Calculated properties

We ran PBEsol on bcc Mg and found that its density is 1.804 g/cm³, its mean distance to the nearest neighbour is 3.074 Å, its lattice constant a is 3.550 Å and its mean distance from the Mg site to its 8 nearest neighbours is 3.074 Å. Measurements on Mg (P63/mmc) find a density of 1.738 g/cm³ (near STP).